## CsRb2AuO [No. 123]
r2SCAN+rVV10 results
absorption of a small sphere in water (400 to 700 nm): 2.6 μm²/μm³
absorption of a small sphere in water (700 to 1350 nm): 1.9 μm²/μm³